DFT results

- gas-phase dissociative ionization e⁻ + YMe2(OH) → YMe2⁺ + OH + 2 e⁻: CCSD(T)//ωB97X-D3(BJ) (remark: not checked against measurements) thermochemical threshold at 0 K 11.31 eV
- ion-pair production in the gas phase (e + C6F14 → CF3CF2CF2CF2CF2CF2⁺ + F⁻ + e), parent molecule: perfluorohexane: PBE0-D3(BJ)//ωB97X-D3(BJ) (remark: not checked against measurements) thermochemical threshold at 0 K 10.83 eV
- gas-phase dissociative ionization e⁻ + Zr(SiH3)(OMe)3 → Zr(OMe)3 + SiH3⁺ + 2 e⁻: r²SCAN-D4//ωB97X-D3(BJ) (remark: not checked against measurements) thermochemical threshold at 0 K 10.82 eV
- gas-phase dissociative electron attachment e⁻ + GaF3(NCMe) → GaF2(NCMe)⁻ (as loosely held pieces) + F, NCMe: acetonitrile: r²SCAN-D4//ωB97X-D3(BJ) (remark: not checked against measurements) thermochemical threshold at 0 K 2.80 eV
- gas-phase dissociative ionization e⁻ + MoCl(NCMe) → Mo(NCMe)⁺ (rearranged) + Cl + 2 e⁻, NCMe: acetonitrile: B2GP-PLYP-D3(BJ)//ωB97X-D3(BJ) (remark: not checked against measurements; a ground state's spin is unsure) thermochemical threshold at 0 K 10.08 eV
- the gas-phase dissociative ionization e⁻ + n-C5H12 → nPr + C2H5⁺ + 2 e⁻, parent molecule: pentane: B2GP-PLYP-D3(BJ)//ωB97X-D3(BJ) (remark: this method's mean absolute error is over its lab check's limit) thermochemical threshold at 0 K 11.69 eV
- polar dissociation of an isolated SiF(NCO) molecule to SiF⁺ and NCO⁻ by electron impact: PBE0-D3(BJ)//ωB97X-D3(BJ) (remark: not checked against measurements) thermochemical threshold at 0 K 8.98 eV
- gas-phase ion-pair formation e⁻ + Mg(NMe2) → Mg⁺ + NMe2⁻ + e⁻: ωB97M-V//ωB97X-D3(BJ) (remark: not checked against measurements) thermochemical threshold at 0 K 8.26 eV
- gas-phase DI channel e⁻ + CHFClI → 2e⁻ + CHFI⁺ + Cl: r²SCAN-D4//ωB97X-D3(BJ) thermochemical threshold at 0 K 11.46 eV
- gas-phase dissociative ionization e⁻ + Me-amd → CH3NCNCH3 + CH3⁺ + 2 e⁻, parent molecule: the neutral radical of the N,N'-dimethylacetamidinato ligand: CCSD(T)//ωB97X-D3(BJ) (remark: not checked against measurements) thermochemical threshold at 0 K 10.92 eV
- dissociative electron attachment to gas-phase MoO2(NH2)2 producing MoO2(NH2)⁻ and NH2: B2GP-PLYP-D3(BJ)//ωB97X-D3(BJ) (remark: not checked against measurements) thermochemical threshold at 0 K 2.33 eV
- gas-phase ion-pair formation e⁻ + SiMe3(SMe) → SiMe2(SMe)⁺ + CH3⁻ + e⁻: B2GP-PLYP-D3(BJ)//ωB97X-D3(BJ) (remark: not checked against measurements) thermochemical threshold at 0 K 9.80 eV